Sc5InN6 in C2/m, -1.6% biaxial strain in the (001) plane; PET-OMAD-S (machine-learned potential); strain energy per atom: 7.926 meV atom⁻¹; mean in-plane stress σ∥ (positive = tensile): -7.213 GPa
MgZnSi2O6 in R3, -3.6% uniaxial strain along [11-20], other dimensions held; r2SCAN meta-GGA; strain energy per atom: 17.39 meV atom⁻¹; stress along the uniaxial loading direction (positive for tension): -17.89 GPa
CoCu in Pmm2, -1.5% biaxial strain in the (001) plane; DFT (PBEsol) (remark: doubtful); strain energy per atom: 6.022 meV atom⁻¹
In5GaN6 in P3m1, -1.5% biaxial strain in the (0001) plane; GFN1-xTB (tight binding); strain energy per atom: 3.294 meV atom⁻¹; mean in-plane stress σ∥ (positive = tensile): -2.150 GPa
ordered NdAl0.5Ga0.5O3 in R-3, +3% biaxial strain in the (0001) plane, other dimensions held; SevenNet-l3i5 (machine-learned potential); strain energy per atom: 27.92 meV atom⁻¹; mean in-plane stress σ∥ (positive = tensile): 12.36 GPa
ordered SrHf0.5Ti0.5O3 in Amm2, -3% biaxial strain in the (001) plane, other dimensions held; DFT (PBE); strain energy per atom: 30.60 meV atom⁻¹; mean in-plane stress σ∥ (positive = tensile): -12.68 GPa
NbPF in Cmmm, -3.6% uniaxial strain along [010], other dimensions held; PET-MAD-S 1.6 (machine-learned potential); strain energy per atom: 26.42 meV atom⁻¹; stress along the uniaxial loading direction (positive for tension): -15.15 GPa
MgBi2TiO6 in R-3, +3% biaxial strain in the (0001) plane; vdW-DF; strain energy per atom: 17.46 meV atom⁻¹; mean in-plane stress σ∥ (positive = tensile): 6.653 GPa
BaAg2SnS4 in I222, +2.25% shear strain between [100] and [010]; CHGNet 0.3.0 (machine-learned potential); strain energy per atom: 0.419 meV atom⁻¹; tangential stress: 0.236 GPa
ordered Ba0.5Sr0.5F2 in P4/nmm, +0.5% biaxial strain in the (001) plane; DFT-LDA; strain energy per atom: 0.366 meV atom⁻¹; mean in-plane stress σ∥ (positive = tensile): 0.679 GPa
ordered Sr0.5Ca0.5RuO3 in I-42m, -1.5% uniaxial strain along [110]; PET-OMat-S (machine-learned potential); strain energy per atom: 2.177 meV atom⁻¹; stress along the uniaxial loading direction (positive for tension): -3.819 GPa
beta-Y2Si2O7, +3% uniaxial strain along [001], other dimensions held; r2SCAN meta-GGA; strain energy per atom: 6.469 meV atom⁻¹; stress along the uniaxial loading direction (positive for tension): 5.780 GPa
AlPO4 in I-4, -1.5% biaxial strain in the (001) plane; DFT-LDA; strain energy per atom: 0.565 meV atom⁻¹; mean in-plane stress σ∥ (positive = tensile): -0.421 GPa
CoPtNi2Al4 in I4/mmm, -1.5% biaxial strain in the (001) plane; EAM (force field); strain energy per atom: 0.201 meV atom⁻¹; mean in-plane stress σ∥ (positive = tensile): -0.145 GPa
cubic SrTiO3 in Pm-3m, +1.5% uniaxial strain along [111]; rigid-ion Morse (force field); strain energy per atom: 2.517 meV atom⁻¹; stress along the uniaxial loading direction (positive for tension): 4.441 GPa
Na2TiMoO6 in R3, -3% biaxial strain in the (0001) plane; DFT (PBEsol); strain energy per atom: 17.94 meV atom⁻¹; mean in-plane stress σ∥ (positive = tensile): -8.652 GPa